DFT results

compound  symmetry  case  theory  remark  result
CaHgC2O6  R-3  -  mBJ  -  hole effective mass (harmonic mean over directions) 2.190 m_0
Al3Ga2P4As  R3m  -  LAK  -  hole effective mass (harmonic mean over directions) 0.301 m_0
barium dititanate  C2  -2.4% biaxial strain in the (100) plane  GGA-PBEsol  -  hole effective mass (harmonic mean over directions) 2.241 m_0; ΔE vs. the undeformed cell 11.76 meV/atom; mean in-plane stress σ_∥ (positive = tensile) -6.431 GPa
HfZr3O8  Amm2  +1.5% biaxial strain in the (001) plane, other dimensions held  GGA-PBE  doubtful  hole effective mass (harmonic mean over directions) 1.496 m_0
Ca2ScNbO6  P4/mmm  -  GGA-PBE  doubtful  hole effective mass (harmonic mean over directions) 1.378 m_0
ZnGeO2  Cmc2_1  -  rev-vdW-DF2  -  hole effective mass (harmonic mean over directions) 0.723 m_0
InSc5N6  P-6m2  -  LDA  -  hole effective mass (harmonic mean over directions) 0.300 m_0
Tl2TeCl6  Fm-3m  -0.75% biaxial strain in the (001) plane  LDA  doubtful  hole effective mass (harmonic mean over directions) 4.692 m_0